Simulation summary

| Crystal | Symmetry | Case | Functional | Remark | Formation enthalpy [eV/atom] |
|---|---|---|---|---|---|
| CeIrSb | Pnma | - | vdW-DF-cx | doubtful: it includes the strain energy of another functional's geometry | -0.85 |
| Ti₄NiBi₂ | I4/mcm | - | PBEsol | - | -0.34 |
| YGe2TaO8 | I-4m2 | - | LDA | - | -2.72 |
| Pd₂Ni | Immm | - | PET-OMat-S (machine-learned potential) | - | 0.02 |
| CaBi | P6₃/mmc | - | r2SCAN+SOC | doubtful: it includes the strain energy of another functional's geometry | -0.92 |
| ScV₃O₆ | R3 | - | PBEsol | - | -2.64 |
| NbWS₃Se | Pm | - | rVV10 | - | -0.93 |
| six-layer hexagonal BaRuO₃ | - | - | SevenNet-0 (machine-learned potential) | - | -1.80 |
| Zr₄NiGa | I422 | - | OFR2 | doubtful: it includes the strain energy of another functional's geometry | -0.38 |
| CdSnGe2O6 | C2/c | - | PBEsol | - | -1.46 |
| K₈Na₄P₂BiSb | Imm2 | - | LDA | doubtful: it includes the strain energy of another functional's geometry | -0.43 |
| TaPtZn2 | P4mm | - | r2SCAN+rVV10+SOC | - | -0.35 |
| MgLa₂Cu₂ | P4/mbm | - | PBEsol | - | -0.16 |
| Sc₃UCu₈Si₈ | I4mm | - | PET-OMat-S (machine-learned potential) | - | -0.37 |
| LaPtAs | I4₁md | - | LDA | doubtful: it includes the strain energy of another functional's geometry | -1.27 |
| AgRh3Pt5 | Fmm2 | - | PET-OMat-S (machine-learned potential) | - | 0.04 |
| La₆BiSe₅ | C2/m | - | SOGGA | doubtful: it includes the strain energy of another functional's geometry | -1.80 |
| Sc₂BiSbO₈ | Cmmm | - | HSE06 | doubtful: it includes the strain energy of another functional's geometry | -2.20 |
| LaSc3Co4Ge2Si2 | I4mm | - | MACE-MPA-0 (machine-learned potential) | doubtful: it relaxed to a cell whose proportions differ from the given one's by over 8% | -0.67 |
| Mg₂YCu₉ | R3̄m | - | LDA | doubtful: it includes the strain energy of another functional's geometry | -0.17 |
| Cd₃Zn₂S₅ | Cm | - | PBEsol | - | -0.69 |
| TiCuAg₃Al | Amm2 | - | PBEsol | - | -0.09 |
| Zr₃TaSe₇Te | Cm | - | r2SCAN+rVV10 | - | -1.32 |
| HfTaSe2Te2 | C2/m | - | rVV10 | - | -0.71 |
| Y₂Nb₃C₄ | C2/m | - | PET-OMAD-S (machine-learned potential) | - | -0.58 |
| AuAg₂In | I4̄m2 | - | WC | doubtful: it includes the strain energy of another functional's geometry | -0.12 |
| Y₂RhSn | P2₁/m | - | r2SCAN+SOC | doubtful: it includes the strain energy of another functional's geometry | -0.88 |
| NaLi₅O₆ | R32 | - | RPA@r2SCAN | doubtful: it includes the strain energy of another functional's geometry | -1.47 |
| Bi₃Se₄ | R3̄m | atomically thin sheet, 1 layer | LDA | - | -0.22 |
| BaSrCuAsO | Pm | - | PBEsol | - | -1.45 |
| Sr₃HfFeRuO₉ | P3m1 | - | SCAN+rVV10 | doubtful: it includes the strain energy of another functional's geometry | -2.76 |
| Ca₃PClI₂ | P4/mmm | - | PBEsol+D3(BJ) | - | -1.91 |